Compound, Space group, Method, net magnetization [μ_B/atom]
La₂Mg₂Te₅, No. 26, r2SCAN+rVV10, 0.00
Ti₆NbGa, No. 38, PBEsol, 0.00